Calculated properties

When an added K atom in a-Ru<sub>50</sub>Zr<sub>50</sub> (relaxed from the largest voids, mean over sites) is calculated with PBEsol on r2SCAN geometries (remark: not checked against measurements; a learned potential made the glass), the solution energy (against bulk K) is 3.74 eV and the solution energy at the easiest hop's saddle (against bulk K) is 4.90 eV.
We ran HISS on substitutional N on an O site near the amorphous Al<sub>2</sub>O<sub>3</sub>/amorphous InGaZnO<sub>4</sub> interface (2.7 Å into the amorphous InGaZnO4 from interface 2, at a site bonded to 1 Ga + 2 In + 1 Zn) (remark: one site in one model; a metastable level in HSE06; includes a wider rearrangement of the stack; the same calculation in HSE06 missed its lab check) and found that its transition level above valence band of amorphous InGaZnO4 (0/-1) is 1.89 eV.
We ran HISS on the (H<sub>i</sub> + V<sub>Si</sub>) complex in α-quartz silicon(IV) oxide (net spin 1 μB at charge -2 and 0 μB at charge -3, in a metastable form at charge -2) (remark: one charge is never the lowest (negative U); an unsure charge correction; this method missed its lab check) and found that its transition level above valence band (-2/-3) is 4.97 eV and its transition level below conduction band (-2/-3) is 4.00 eV.
We ran harmonic transition-state theory on rev-vdW-DF2 on Ta(CH<sub>3</sub>O)<sub>4</sub>(NH<sub>3</sub>)* → Ta(CH<sub>3</sub>O)<sub>4</sub>* + NH<sub>3</sub>* on the N-terminated ε-TaN(10-11) surface (remark: this method missed its lab check on barriers) and found that its log10 of the forward rate constant in s⁻¹ (200 °C) is 7.6, its log10 of the forward rate constant in s⁻¹ (300 °C) is 8.8, its log10 of the forward rate constant in s⁻¹ (400 °C) is 9.7 and its log10 of the backward rate constant in s⁻¹ (300 °C, per site at unit coverages) is -1.6.
When an O atom (bonded to 1 In, 1 Ga and 1 Zn; 2.47 Å from the defect) at interstitial H (charge -1; as H on metal; nearest metals In at 1.8 Å, In at 2.3 Å, Ga at 2.4 Å, Ga at 2.7 Å and Ga at 3.1 Å) in amorphous mixed oxide of indium, gallium and zinc in the atomic proportions 1:3:2 is calculated with r2SCAN (remark: such values missed their lab check; a learned potential made the glass; usually not the lowest form at this charge; includes a lasting rearrangement of the glass; the sign means little, as η is near 1), the quadrupole coupling C_Q of ¹⁷O is 5.05 MHz and the field-gradient asymmetry η is 1.
We ran r2SCAN on r2SCAN+rVV10 geometries on a Cl atom (bonded to Mo, and to Hf of the surface; accepting an H bond from N) of intact adsorbed MoO2Cl2 on aminated monoclinic HfO<sub>2</sub>(001) (bridging NH<sub>2</sub>: 3.8 nm⁻², bridging OH: 3.8 nm⁻²) (coverage 0.95 per nm²) (remark: the surface is metastable, as it has a lower form) and found that its Bader charge of Cl (ground state) is -0.67 e, its Bader charge of Cl (with the core hole, counting its charge) is 0.02 e and its adsorbate's gain of Bader electrons with the core hole (which overstates the charge transfer) is 0.19.
We ran binary-encounter-Bethe (BEB) theory on G0W0 levels//ωB97X-D3(BJ) on gaseous nPrOH (name: 1-propanol) (remark: this method missed its lab check) and found that its peak total electron-impact ionization cross section is 10.8 Å².
When ZnO:Tl (P63mc, [Tl] = 2.6×10²¹ cm⁻³, 6.25% of Zn sites) (periodic array of neutral dopants, at the undoped r2SCAN lattice) is calculated with r2SCAN (remark: not checked against measurements), the change from spin-orbit coupling in the Fermi level's depth in the band (undoped host with as many electrons in rigid bands) is 0.000 eV.
When one H<sub>2</sub>O molecule on suspended single-layer hexagonal BN containing a triangular four-atom vacancy, one N and its three neighbours removed, with 6 edge atoms each passivated by a single H is calculated with transition-state theory on r2SCAN+rVV10 (remark: not checked against measurements; rough, by a factor of ten or more; no tunnelling), the log10 of the rate of crossing the barrier through the sheet in s⁻¹ (per opening, from the gas at 1 bar, 25 °C) is -4.2, the log10 of the prefactor for crossing the barrier through the sheet in s⁻¹ (per opening, from the gas at 1 bar, 25 °C) is 3.0, the log10 of the rate of crossing the barrier through the sheet in s⁻¹ (per opening, from the gas at 1 bar, 400 °C) is 0.7 and the log10 of the prefactor for crossing the barrier through the sheet in s⁻¹ (per opening, from the gas at 1 bar, 400 °C) is 3.9.
We ran r2SCAN on missing O atom near the interface of amorphous HfO<sub>2</sub> with amorphous SiO<sub>2</sub>, atomistic model 2 (1.2 Å into the amorphous SiO2 from interface 1, total charge 0, reaction: Si-Si + HF → Si-F + H-Si) (remark: one path at one site in one model; an end point may not be fully relaxed; may include a change elsewhere in the stack; the reactants have a lower arrangement; not checked against measurements) and found that its energy of the initial state relative to the neutral site alone and HF in the gas is -0.39 eV.
When a W atom (in C5O5W; bonded to 5 C, and to O of the surface) of the adsorbed product of the step W(CO)6 → W(CO)5* + CO on hydroxylated α-Al<sub>2</sub>O<sub>3</sub>(0001) surface with 15.3 bridging OH groups per nm² (coverage 0.73 per nm²) is calculated with r2SCAN on r2SCAN+rVV10 geometries (remark: the product may have lower forms), the Bader charge of W (ground state) is 1.60 e, the Bader charge of W (with the core hole, counting its charge) is 1.36 e and the adsorbate's gain of Bader electrons with the core hole (which overstates the charge transfer) is 0.16.
When W on Ga's site in Ga7AlAs8 in F-43m (an ordered alloy, on the 4a site with 4 As neighbours at a mean 2.46 Å) is calculated with HSE06, the zero phonon line (hole capture at charge 0) is 0.92 eV, the relaxation energy (hole capture at charge 0) is 0.16 eV, the mean phonon energy (hole capture at charge 0) is 21 meV, the lower bound on the Huang Rhys factor (hole capture at charge 0) is 7.6, the classical barrier to nonradiative capture (hole capture at charge 0) is 0.89 eV and the emission peak if radiative (hole capture at charge 0) is 0.76 eV.
When the (Sr<sub>Hf</sub> + Si<sub>Hf</sub>) complex in ordered Hf<sub>0.5</sub>Zr<sub>0.5</sub>O<sub>2</sub> in No. 7 (polar orthorhombic phase, Hf and Zr in alternate (001) planes, charge -1, spin 1/2, about C1 symmetry, nucleus: O with 2 Hf at 2.07 to 2.12 Å and 1 Zr at 2.15 Å, 2.56 Å from the atom with the most spin) is calculated with r2SCAN on HSE06 geometries (remark: this charge is never the stable one), the quadrupole coupling eQVzz/h of ¹⁷O is 1.38 MHz and the net spin on the atom (in its Voronoi cell) is 0.056 electrons.
We ran r2SCAN ΔSCF on HSE06 geometries on an O atom (bonded to 3 Zn at 1.97 to 2.06 Å and 1 In at 2.07 Å; 4.4 Å from the defect's centre; 2.8 Å into the amorphous InGaZn4O7 from the interface) at an O vacancy (charge +2; 0.6 Å into the amorphous InGaZn4O7 from the interface) in a stack of amorphous HfO2 on amorphous InGaZn4O7 (remark: atoms' shifts narrowly missed their lab check; one small model of the interface; includes a wider rearrangement of the stack) and found that its core-level O 1s binding-energy shift (relative to the mean line inside the amorphous InGaZn4O7 without the defect) is 0.31 eV.
We ran r2SCAN on a Ga atom (bonded to 4 O; 3.48 Å from the defect) at an O vacancy holding two H (charge +2; as one H on metal and a hydroxyl; the missing O was bonded to 3 Ga; nearest metals Ga at 1.8 Å, Ga at 1.9 Å, Ga at 2.3 Å, Ga at 3.0 Å and Ga at 3.7 Å) in amorphous form of Ga<sub>2</sub>O<sub>3</sub> (remark: not checked against measurements; a learned potential made the glass; without the cell's charged background, about 0.2 eV higher per unit of positive charge; with the core hole its sign may differ) and found that its initial-state Ga 1s binding-energy shift (relative to its element's mean in the defect-free film) is 0.35 eV and its initial-state Ga 1s binding-energy shift (relative to the same atom without the defect) is 0.14 eV.
When gaseous SnMe3(dmp) (name: (3-dimethylaminopropyl)trimethyltin) is calculated with binary-encounter-Bethe (BEB) theory on G0W0 levels//ωB97X-D3(BJ) (remark: not checked against measurements), the electron-impact ionization rate coefficient (Maxwellian electrons, kT = 2 eV) is 9.5e-16 m³/s, the electron-impact ionization rate coefficient (Maxwellian electrons, kT = 3 eV) is 7.3e-15 m³/s, the electron-impact ionization rate coefficient (Maxwellian electrons, kT = 5 eV) is 4.6e-14 m³/s and the electron-impact ionization rate coefficient (Maxwellian electrons, kT = 10 eV) is 2.3e-13 m³/s.
We ran rev-vdW-DF2 on the dissociation of adsorbed CH<sub>2</sub>CHCH into adsorbed CHCHCH and H on Rh(100) and found that its C-H distance in the transition state (breaking bond) is 1.59 Å, its magnitude of the transition state's imaginary frequency (rigid slab) is 765 cm-1, its net Bader charge on the adsorbate in the transition state is -0.32 e and its zero-point correction to the forward barrier is -0.11 eV.
When the reaction SiHCl<sub>3</sub>* → SiCl<sub>3</sub>* + H* on Ni-terminated δ-Ni<sub>2</sub>Si(100) (axes b < a < c) precovered with 5.7 CO per nm² (1.05 nm² cell) is calculated with harmonic transition-state theory on RPBE//rev-vdW-DF2 (remark: the layer rearranges into a higher form than its reference, and a lower one may exist; it may split as it lands; may be too fast, as any rise to the separated fragments isn't counted; the reactant is unbound in this method, so this means little), the log10 of the forward rate constant in s⁻¹ (200 °C) is 12.7, the log10 of the forward rate constant in s⁻¹ (300 °C) is 12.9 and the log10 of the forward rate constant in s⁻¹ (400 °C) is 13.0.
We ran r2SCAN+rVV10 on the etch step (*Si)2(*SiH)SiH + HCl(g) → (*Si)(*SiH)SiHCl + *SiH (HCl breaking the Si-Si back bond; doped with P; P in place of a subsurface Si, two bonds from the site) on silicon (100) surface in the 2×1 reconstruction with one hydrogen atom at each end of every dimer (1.18 nm² cell) (remark: a state is metallic, and so sensitive to the k-mesh; other bonds change too) and found that its zero-point correction to the activation barrier (from the adsorbed state) is -0.07 eV and its zero-point correction to the transition-state energy (relative to the separated reactants) is -0.04 eV.
We ran r2SCAN on Cl on O's site in a stack of amorphous Ta2O5 between TiN(001) electrodes with 5.2 more O per nm² (2.2 Å from the electrode's outer plane at interface 1, at a site bonded to 1 Ta + 1 Ti, 8.6×10¹³ per cm²) (remark: one site in one model; only its sign was checked against measurements) and found that its shift of the electron barrier (positive if the effective work function rises) is -0.06 eV.
When Zn substituting for Rh at the Σ3 (112)[1-10] symmetric tilt grain boundary in RhAl with the CsCl structure (one solute atom per 0.87 nm²) is calculated with PBEsol (remark: not checked against measurements), the segregation energy from a substitutional site in bulk RhAl (negative if bound) (most stable site) is -1.03 eV.
When gaseous SiCl2(NMe2) (name: dichloro(dimethylamido)silicon) is calculated with binary-encounter-Bethe (BEB) theory on G0W0 levels//ωB97X-D3(BJ) (remark: not checked against measurements), the total electron-impact ionization cross section at 10 eV is 0.264 Å², the total electron-impact ionization cross section at 12 eV is 0.781 Å², the total electron-impact ionization cross section at 15 eV is 2.75 Å², the total electron-impact ionization cross section at 20 eV is 6.98 Å², the total electron-impact ionization cross section at 30 eV is 12.9 Å² and the total electron-impact ionization cross section at 50 eV is 17.5 Å².
When the gas-phase silylation Ni(CH2CHCH2)Cp + Si2Cl6 → Ni(SiCl3)Cp + SiCl3CH2CHCH2 is calculated with ωB97X-D3(BJ) (remark: a ground state's spin is unsure), the Ni-Si distance (new bond in the first product) is 2.29 Å, the Ni-Si Mayer bond order (new bond in the first product) is 0.92 and the Hirshfeld charge on the Ni in the first product is 0.21 e.
When substitutional Sc at a lattice site 4.6 Å below the stepped Ir(211) surface is calculated with r2SCAN+rVV10 on rescaled rev-vdW-DF2 geometries (remark: the same calculation in rev-vdW-DF2 missed its lab check on pure metals), the substitution energy (Sc taken from solid Sc, Ir returned to solid Ir) is -2.09 eV.
When the (Ti<sub>Al</sub> + Hf<sub>Al</sub>) complex in wurtzite aluminium nitride in No. 186 (charge -1, spin 3/2, about C1 symmetry, nucleus: Ti with 4 N at 2.07 to 2.18 Å, part of the defect and with the most spin) is calculated with r2SCAN on HSE06 geometries (remark: transition-metal guests' couplings missed their lab check; the ground state is unsure; much of the isotropic part may be the PAW potential's error; the orbital term is left out, and may be large; in a test radical the isotropic part was over 25% off the all-electron value), the isotropic ⁴⁷Ti hyperfine coupling a is -10.2 MHz.
We ran RPBE on r2SCAN geometries on the Ga<sub>Ti</sub> defect in TiSi (titanium monosilicide) in No. 62 (rich limits set by the pure elements or spontaneous vacancies, ignoring other compounds) (remark: not checked against measurements) and found that its solution energy (Ti-rich, Ga from bulk Ga) is 3.50 eV and its solution energy (Si-rich, Ga from bulk Ga) is 2.02 eV.
We ran transition-state theory with Eckart tunneling on PBE0-D3(BJ)//ωB97X-D3(BJ) on the gas-phase ligand-exchange reaction Ni(CH<sub>3</sub>)Cl + Al(CH<sub>3</sub>)<sub>3</sub> → Ni(CH<sub>3</sub>)<sub>2</sub> + Al(CH<sub>3</sub>)<sub>2</sub>Cl (remark: not checked against measurements; overstated, as the saddle lies below the reactants) and found that its log10 of the rate constant in cm³ molecule⁻¹ s⁻¹ (100 °C, high-pressure limit) is -10.2, its log10 of the rate constant in cm³ molecule⁻¹ s⁻¹ (200 °C, high-pressure limit) is -11.0, its log10 of the rate constant in cm³ molecule⁻¹ s⁻¹ (300 °C, high-pressure limit) is -11.5 and its log10 of the rate constant in cm³ molecule⁻¹ s⁻¹ (400 °C, high-pressure limit) is -11.9.
When La_Zr in a-ZrB<sub>2</sub> (mean over sites) is calculated with r2SCAN (remark: a learned potential made the glass), the Bader charge of La is 1.27 e, the Bader volume of La is 18.7 Å³, the magnetic moment of La is 0 μB and the distance from La to its nearest atom is 2.58 Å.
We ran LAK on r2SCAN geometries on a Ga atom (bonded to 5 O; 3.40 Å from the defect) at an O vacancy (charge 0; the missing O was bonded to 2 In and 1 Ga; nearest metals Ga at 1.5 Å, In at 1.8 Å, In at 2.3 Å, Ga at 3.4 Å and Ga at 3.4 Å) in a-InGaO (In:Ga = 1:2) (remark: such values missed their lab check; a learned potential made the glass) and found that its quadrupole coupling C_Q of ⁷¹Ga is 27.2 MHz.
We ran r2SCAN on an O atom (bonded to 3 In and 1 Ga; 2.69 Å from the defect) at an O vacancy with one H 2.1 Å away (charge -1; as H on metal; the missing O was bonded to 3 In; the metals nearest to the vacant site are In at 1.8 Å, In at 2.1 Å, In at 2.5 Å, In at 3.7 Å and In at 3.7 Å) in amorphous mixed oxide of indium, gallium and zinc in the atomic proportions 3:1:2 (remark: such values missed their lab check; a learned potential made the glass; the structure isn't a minimum in HSE06; it may ionize in a larger cell; metals trap two of the electrons, and in HSE06 such forms are almost never as stable as charge +1) and found that its quadrupole coupling C_Q of ¹⁷O is 2.72 MHz and its field-gradient asymmetry η is 0.69.
We ran DD-PBE0 on interstitial H in amorphous In-Ti oxide (In:Ti = 5:1) (mean over sites) (remark: a learned potential made the glass; not checked against measurements) and found that its lowest single-hop barrier (charge +1, the proton moves to another O) is 0.77 eV.
We ran r2SCAN+rVV10 on the etch step (*Ge)GeF3 + Br2(g) → *GeBr + GeBrF3(g) (Br2 breaking the last Ge-Ge back bond; once the site has reacted with 2 F2) on Ge(111) with a full layer of F, one on each top Ge atom (1.25 nm² cell) (remark: not checked against measurements; an adsorbed atom starts beneath the surface) and found that its adsorption energy before reaction (negative if bound) is -0.36 eV and its reaction energy (from the separated reactants to the separated products) is -1.70 eV.